First-principles data

Q: What does HSE06 on r2SCAN geometries give for slip by 1/3[2-1-10] on (0001) in InAs (space group P63mc) (in the shuffle set) (remark: not checked against measurements; the cell has little or no gap)?
A: The γ_usf, relaxed parallel as well as perpendicular to the slip plane is 827 mJ/m².

Q: What does HSE06 give for Zn-Si co-doped wurtzite AlN with 8.33% Zn and 8.33% Si on the cation sites (stress-free, one quasi-random Al40Zn4Si4N48 cell) (remark: the same calculation in r2SCAN+rVV10 missed its lab check)?
A: The ordinary component of the high-frequency dielectric tensor, E ⊥ c is 4.24 and the high-frequency dielectric constant parallel to the c axis is 4.44.

Task: estimate the HSE06 on r2SCAN geometries result for a single interstitial Pb atom in a-Si₃N₄ (charge 0, mean over cells' lowest sites) (remark: not checked against measurements; a learned potential made the glass; the guest binds to a flaw of the glass in some cells).
Answer: solution energy referenced to the isolated Pb atom -0.88 eV

Task: estimate the RPBE//r2SCAN+rVV10 result for the etch step (*O)2Si(OH)2 + FNO(g) → (*O)2SiF(OH) + OH(NO)(g) (FNO replacing OH) on SiO₂(0001) (α-quartz) with a surface hydroxyl density of 9.7 nm⁻² in the form of geminal silanols (1.44 nm² cell) (remark: not checked against measurements).
Answer: E_ads before reaction (negative = bound) 0.09 eV, reaction energy from the separated reactants to the separated products -0.28 eV, reaction energy from the separated reactants to the separated products, at the best site found -0.33 eV, ΔE_rxn (separated reactants → adsorbed products, before desorption) -0.24 eV and desorption energy of the product molecule -0.04 eV